Calculated properties

With PBEsol on HSE06 geometries, we obtain for the Sr_Hf–Ta_Hf complex in baddeleyite-type hafnium(IV) oxide (charge -2, spin 1/2, about C1 symmetry, nucleus: Ta with 7 O at 1.94 to 2.29 Å, part of the defect and with the most spin) (remark: transition-metal guests' couplings missed their lab check; the orbital term is left out, and may be large; the isotropic part lacks core polarization) an axial component b of the ¹⁸¹Ta hyperfine tensor (A∥ = A_iso + 2b) of -60.7 MHz.